Computed values

We ran PET-OMAD-S+D3(BJ) (machine-learned potential) on Mg₃PAs (#67) (-2% equibiaxial strain in (100)) and found that its atomic volume is 21 Å³ per atom.
We ran PBE+D3(BJ) on SnMoTe₄ (#11) (at a pressure of 3 GPa) and found that its cell length a is 6.632 Å, its b is 3.610 Å, its lattice constant c is 12.90 Å, its D_calc is 7.931 g/cm³, its average nearest-neighbor distance is 2.810 Å and its shortest Sn–neighbor distance in the first coordination shell is 2.876 Å.
When HfW₂N₃ (#139) is calculated with MACE-MPA-0 (machine-learned potential), the E_f is -0.7 eV per atom.
We ran PBE+D3(BJ) on Ge₃Si₃N₈ (#174) (+3% uniaxial deformation along [0001]) and found that its calculated min. direct gap is 3.108 eV.